B1 N2 Nd1 (space group R-3c) by r2SCAN => bulk modulus 157 GPa
Ba3La2Bi3 (space group P63/mcm), (0001) surface by r2SCAN => adsorption energy of whole CH4 in r2SCAN -0.14 eV
Al3 H1 O5(100) surface (space group C2) by r2SCAN => surface energy 1.93 J/m2
BaCu7HgIn7O16 (space group C2/m) by HSE06 => formation energy -1.23 eV/atom